{"formula": "MnTe (manganese telluride)", "sg": "P6_3/mmc", "case": "-1% (0001) biaxial strain", "xc": "PBEsol", "total magnetic moment per atom [μB per atom]": 0.0}
{"formula": "Au4AgGa", "sg": "Cmmm", "xc": "PET-MAD-S 1.6 (machine-learned potential)", "ΔHf [eV atom⁻¹]": 0.0}
{"formula": "Ta2MoGe2Si4", "sg": "C2", "case": "under an applied pressure of 9 GPa", "xc": "PET-OMat-S (machine-learned potential)", "atomic volume [Å³ per atom]": 14}
{"formula": "Ga2AsSb", "sg": "R3m", "xc": "PBEsol", "atomic volume [Å³ per atom]": 26}
{"formula": "wurtzite SiGe", "sg": "P63mc", "xc": "LDA", "elastic constant C33 [GPa]": 205.1, "elastic constant C44 [GPa]": 49.24, "isotropic Poisson ratio (VRH)": 0.209, "empirical-model Hv [GPa]": 9.386, "aggregate compressional wave velocity VP [km s⁻¹]": 6.445, "vt (polycrystal) [km s⁻¹]": 3.910}
{"formula": "HfCoGa2", "sg": "Cmcm", "xc": "PBEsol", "bulk elastic modulus [GPa]": 157}
{"formula": "Hf2Cu2GaSiAs2", "sg": "P-4m2", "xc": "mBEEF", "atomic volume [Å³ per atom]": 16}
{"formula": "Ca4TaNbO9", "sg": "P3c1", "xc": "MACE-MPA-0 (machine-learned potential)", "bulk elastic modulus [GPa]": 109}
{"formula": "L10 MnGa", "sg": "P4/mmm", "xc": "HSE06", "remark": "not the ground state", "electronic DOS in a window of about ±0.4 eV centered on the Fermi energy [states/eV per atom]": 0.466, "maximum spin magnetic moment on a single atom [μ_B]": 3.811}
{"formula": "MgInCl5", "sg": "Immm", "xc": "AM05", "remark": "doubtful: it includes the strain energy of another functional's geometry", "ΔHf [eV atom⁻¹]": -1.2}
{"formula": "PbCaSn2O6", "sg": "P4/mmm", "xc": "SCAN+rVV10", "atomic volume [Å³ per atom]": 13}
{"formula": "Si4CSn2Ge", "sg": "P1", "xc": "HISS", "electronic DOS in a window of about ±0.4 eV centered on the Fermi energy [states/eV per atom]": 0.198}
{"formula": "KRb5Ag2Br4", "sg": "C2/m", "xc": "RS-DDH", "calculated energy band gap [eV]": 3.3}
{"formula": "MgMnSe2", "sg": "P-4m2", "case": "under an applied pressure of 3 GPa", "xc": "TPSSh", "calculated energy band gap [eV]": 1.8}
{"formula": "Ta5Nb4", "sg": "Fmmm", "case": "ε_[010] = -2.25%, uniaxial", "xc": "PBEsol", "electronic DOS in a window of about ±0.2 eV centered on the Fermi energy [states/eV per atom]": 1.386, "strain energy [meV atom⁻¹]": 5.055, "σ_uniaxial (tensile > 0) [GPa]": -4.177}
{"formula": "CrO (chromium(II) oxide)", "sg": "P4_2/mmc", "xc": "PBEsol", "total magnetic moment per atom [μB per atom]": 0.0}
{"formula": "Sr2CaSnO", "sg": "P4/mmm", "xc": "BLYP", "ΔHf [eV atom⁻¹]": -1.7}
{"formula": "Ni3Mg", "sg": "I4/mmm", "xc": "PBEsol+SOC", "total magnetic moment per atom [μB per atom]": 0.3}
{"formula": "AlB2N3", "sg": "Cm", "case": "under an applied pressure of 1.5 GPa", "xc": "LDA", "me* [m_0]": 0.91}
{"formula": "Zn4S3Te", "sg": "Pm", "xc": "Stillinger-Weber (force field)", "bulk elastic modulus [GPa]": 86}
{"formula": "In2Ga2Te3S3", "sg": "Cm", "xc": "HSE06+D3(BJ)", "calculated energy band gap [eV]": 1.0}
{"formula": "ordered Mg0.5Cd0.5S", "sg": "P3m1", "xc": "PBEsol+D3(BJ)", "me* [m_0]": 0.18}
{"formula": "Sc5TiZn6", "sg": "Immm", "xc": "r²SCAN", "aggregate compressional wave velocity VP [km s⁻¹]": 5.347, "vt (polycrystal) [km s⁻¹]": 3.010, "Debye temperature ΘD from the average sound velocity [K]": 380.7}
{"formula": "CaSn2S3", "sg": "P-3m1", "xc": "RPA@r²SCAN", "ΔHf [eV atom⁻¹]": -1.1}